Calculations on Ni substituting for Co (14-fold site) in Fe3Co2Pt (P2/m) (25% Ni) with DFT (PBE) yield a near-Fermi-level density of states (DOS, window half-width ≈ 0.4 eV) of 0.845 states/eV per atom, a spin polarisation in the vicinity of the Fermi level of -47.74 %, a total magnetization of the cell of 22.75 μ_B and a highest spin magnetic moment among all atomic sites of 2.843 μ_B.
Calculations on LiSr4Mg (I422) with DFT (PBE) yield a near-Fermi-level density of states (DOS, window half-width ≈ 0.4 eV) of 1.015 states/eV per atom.
With DFT (PBE), we obtain for B_Si in Ge5SiC2 (R3m) (1 in 4) a near-Fermi-level density of states (DOS, window half-width ≈ 0.4 eV) of 0.090 states/eV per atom.
With DFT (PBE), we obtain for Cd_Au (next to 5 In and 3 Sb) in Au2In3Sb (R3m) (1 in 8) a near-Fermi-level density of states (DOS, window half-width ≈ 0.4 eV) of 0.356 states/eV per atom.
Calculations on Br substituting for S (4-fold site) in covellite CuS (P63/mmc) (5.56% Br) with DFT (r2SCAN) yield a near-Fermi-level density of states (DOS, window half-width ≈ 0.4 eV) of 0.362 states/eV per atom.
Calculations on O_i^0 in TaNb2N3 (P-6m2) (under +1.5% of biaxial strain in the (0001) plane, 24-atom cell) with DFT (PBEsol) yield a near-Fermi-level density of states (DOS, window half-width ≈ 0.4 eV) of 0.073 states/eV per atom.
Calculations on LiNiP2O7 (C2) with DFT (PBEsol) yield a near-Fermi-level density of states (DOS, window half-width ≈ 0.4 eV) of 0.249 states/eV per atom, a spin polarisation in the vicinity of the Fermi level of 45.64 % and a highest spin magnetic moment among all atomic sites of 0.823 μ_B.
With optB88-vdW, we obtain for Ba_Sr in SrCd (Pm-3m) (1 in 16) a near-Fermi-level density of states (DOS, window half-width ≈ 0.4 eV) of 0.733 states/eV per atom.
With DFT (PBE), we obtain for W3MoSi8 (Pmmm) a near-Fermi-level density of states (DOS, window half-width ≈ 0.4 eV) of 0.137 states/eV per atom.
With DFT (PBE), we obtain for Si4GeC3 (P3m1) a near-Fermi-level density of states (DOS, window half-width ≈ 0.4 eV) of 0.216 states/eV per atom.
Calculations on In_Li^0 in LiIn (Pm-3m) (32-atom cell) with DFT (LDA) yield a near-Fermi-level density of states (DOS, window half-width ≈ 0.4 eV) of 0.293 states/eV per atom.
Calculations on CoWP (Pnma) with DFT (r2SCAN) yield a near-Fermi-level density of states (DOS, window half-width ≈ 0.4 eV) of 0.553 states/eV per atom.